DFT results

formula  case  method  remark  minimum S-Ta distance between adsorbate S and surface Ta [Å]
MeSH adsorbed on bare θ-TaN(0001), ending in Ta  coverage 1.12 per nm², intact  RPBE  the surface is metastable, as it has a lower form; at best metastable, as a reacted form is lower in r2SCAN+rVV10  2.50